First-principles data

At the ωB97M-V//r2SCAN+rVV10 level, diethylzinc adsorbed on a full inhibitor layer of butanethiol (bound by BuSH + OH* → C4H9S* + H2O; 3.3 per nm²) on a-HfO₂ (6.7 OH/nm²) (in-plane cell area 1.19 nm²) (remark: not checked against measurements; one patch of a glass that a learned potential made) shows a ΔE_ads for the molecularly adsorbed state (negative = stable) of -0.78 eV.

According to optB88-vdW//r2SCAN+rVV10, tricarbonyl(trimethylenemethane)ruthenium adsorbed on a full inhibitor layer of 1,3-diisopropylimidazol-2-ylidene (bound by IiPr → IiPr*; 1.3 per nm²) on clean (111) facet of Cu (in-plane cell area 1.48 nm²) (remark: not checked against measurements) has a ΔE_ads for the molecularly adsorbed state (negative = stable) of -0.64 eV.

At the rev-vdW-DF2//r2SCAN+rVV10 level, AlCl3 adsorbed on a full inhibitor layer of aniline (bound by aniline → C6H6N* + ½ H2; 2.7 per nm²) on bare W(110) (1.48 nm² cell) (remark: not checked against measurements) shows a ΔE_ads for the molecularly adsorbed state (negative = stable) of -1.59 eV.

According to r2SCAN+rVV10, (1,3-cyclohexadiene)(p-cymene)ruthenium adsorbed on a full inhibitor layer of butanethiol (bound by BuSH → C4H9S* + ½ H2; 5.6 per nm²) on bare TiN(100) (1.78 nm² cell) (remark: not checked against measurements; its electronic state is in doubt; the reference layer relaxed to a lower form) has a ΔE_ads for the molecularly adsorbed state (negative = stable) of -0.54 eV.